Computed values

Calculations on an O interstitial in hexagonal La<sub>2</sub>O<sub>3</sub> [No. 164] (charge -1, spin 1/2, about C2h symmetry, nucleus: La with 8 O at 2.35 to 2.85 Å, 2.65 Å from the atom with the most spin, mean of 4 alike) with r2SCAN on HSE06 geometries (remark: this charge is never the stable one; the isotropic part lacks core polarization) yield a ¹³⁹La isotropic hyperfine coupling constant of -13.6 MHz and an anisotropic ¹³⁹La hyperfine coupling constant b (A∥ = a + 2b) of 1.77 MHz.